| Formula | Space group | System | Functional | Longitudinal stiffness coefficient in the linear elastic regime [GPa] |
|---|---|---|---|---|
| CoSi2 | Fm-3m, No. 225 | fluorite-type structure, in uniaxial strain normal to (110), lateral lattice held | r2SCAN | 319 |
| Ir | Fm-3m, No. 225 | strained along the (110) plane normal, no lateral cell relaxation | r2SCAN | 721 |
| Ga2O3 | C2/m, No. 12 | monoclinic β-Ga₂O₃ type, a > c > b, β = 104°, strained along the (100) normal with no transverse strain | r2SCAN | 241 |
| AlN | P63mc | wurtzite structure, in uniaxial strain normal to (10-10), lateral lattice held | r2SCAN | 412 |
| Al2O3 | R-3c | corundum-type structure, in uniaxial strain normal to (10-10), lateral lattice held | r2SCAN | 502 |
| Mo | Im-3m, No. 229 | strained along the (111) plane normal, no lateral cell relaxation | r2SCAN | 405 |
| Ge | Fd-3m, No. 227 | strained along the (100) plane normal, no lateral cell relaxation | r2SCAN | 124 |
| Ta | Im-3m, No. 229 | strained along the (100) plane normal, no lateral cell relaxation | r2SCAN | 270 |